Computed values

We ran DFT-PBEsol on orthorhombic Y-Ni-Ga compound Y2Ni2Ga in Immm, #71 (+1.5% biaxial strain parallel to (001)) (remark: without LO-TO splitting) and found that its top zone-centre optical mode is 195 1/cm.